Calculated properties

vdW-DF3-opt1 run on hcp Al [P6_3/mmc], uniaxially strained by -1.6% along [0001] finished: lowest optical phonon frequency at Γ (imaginary shown as negative) = 143.1 cm^-1